Computed values

MgO [Fm-3m], vacancy of Mg next to interstitial H, charge +1, spin 1, about Cs symmetry, nucleus: Mg with 6 O at 2.00 to 2.23 Å, 4.81 Å from the atom with the most spin / r2SCAN on HSE06 geometries (remark: HSE06, which gave the structure, may spread the hole too far) / e²qQ/h for ²⁵Mg 2.99 MHz / local spin population from Voronoi analysis 0.004 electrons